Computed values

[RPBE at r2SCAN's lattice] alpha-Al2O3 [R-3c], N on O's site next to interstitial Cu, charge 0, C1 symmetry: mean N–Al distance (defect N to 2 Al neighbours) = 1.865 Å